DFT results

- interstitial O near the interface of Al2O3 on cation-terminated In0.5Ga0.5As(001), 0.7 Å into the In0.5Ga0.5As from interface 2, the lower cation-terminated (001) face of In0.5Ga0.5As against Al2O3, bonded to 1 As + 1 In at charge +2, bonded to 1 Al + 1 Ga + 1 In at charge -2: HSE06 (remark: one site in one model; the defect moves or rebonds away from this site; its depth differs with its charge) total spin magnetic moment (q = -1) 1 μB, minimum bond length at the O atom (O–Al bond), charge state -1 1.765 Å, IAO-based partial atomic charge on O at total charge -1 -0.84 e, largest atomic Hirshfeld spin population, on As, charge state -1 0.60 μB
- Ga dangling bond (backed by three N) with the Ga replaced by Mg, near the interface of SiO2 on the polar faces of Al0.25Ga0.75N, Al0.25Ga0.75N side of interface 1 with SiO2 (Al0.25Ga0.75N(0001), metal polarity), distance 0.6 Å: HSE06 (remark: one site in one model) total spin magnetic moment (q = 0) 0.00 μB, minimum bond length at the Mg atom (Mg–N bond), charge state 0 2.003 Å, IAO-based partial atomic charge on Mg at total charge 0 1.65 e
- oxygen vacancy near the HfSiO4/Si(001) interface, in a-HfSiO4 at a distance of 5.6 Å from interface 1, where the upper Si(001) surface meets HfSiO4, position coordinated to 1 Hf and 1 Si: HSE06 (remark: one site in one model) total spin magnetic moment (q = +2) 0.00 μB, shortest interatomic distance across the vacant site, Si-Hf, for charge state q = +2 4.75 Å
- Sn on Si's site near the interface of pseudomorphic Si0.75Ge0.25 on Si(001), d = 2.1 Å from interface 1 into Si0.75Ge0.25, NN: 4 Si: HSE06 (remark: one site in one model) total spin magnetic moment (q = 0) 0.00 μB, minimum bond length at the Sn atom (Sn–Si bond), charge state 0 2.530 Å, IAO-based partial atomic charge on Sn at total charge 0 0.14 e
- V_O–2H complex near the Si4O5N2/Si(001) interface, a-Si4O5N2 side of interface 1, d = 0.6 Å: HSE06 (remark: one site in one model) total spin magnetic moment (q = +2) 0.00 μB
- near-interface V_Si at the polar faces of 4H-SiC under nitrided SiO2, 1.3 Å into the 4H-SiC from interface 2, the C face, (000-1), of 4H-SiC against nitrided SiO2, at a site bonded to 2 C + 2 N: HSE06 (remark: one site in one model; the defect moves or rebonds away from this site) total spin magnetic moment (q = +1) 1 μB, shortest interatomic distance across the vacant site, N-C, for charge state q = +1 1.49 Å, largest atomic Hirshfeld spin population, on C, charge state +1 0.43 μB
- V_O near the a-Al2O3/bixbyite-In2O3(001) interface, 0.1 Å into the bixbyite In2O3 from interface 2, at a site bonded to 1 Al + 2 In: HSE06 (remark: one site in one model) total spin magnetic moment (q = +2) 0.00 μB, shortest interatomic distance across the vacant site, Al-In, for charge state q = +2 3.73 Å
- an O vacancy with added N near the interface of orthorhombic HfO2(100) on amorphous SiO2, 0.3 Å into the orthorhombic HfO2 from interface 1: HSE06 (remark: one site in one model) total spin magnetic moment (q = +2) 1 μB, minimum bond length at the N atom (N–O bond), charge state +2 1.332 Å, IAO-based partial atomic charge on N at total charge +2 -0.34 e, largest atomic Hirshfeld spin population, on N, charge state +2 0.56 μB
- near-interface V_Ga-2H complex at Al2O3 on GaN(0001), d = 0.8 Å into GaN, interface 1: Ga-polar GaN(0001)/Al2O3: HSE06 (remark: one site in one model) total spin magnetic moment (q = 0) 1 μB, largest atomic Hirshfeld spin population, on N, charge state 0 0.76 μB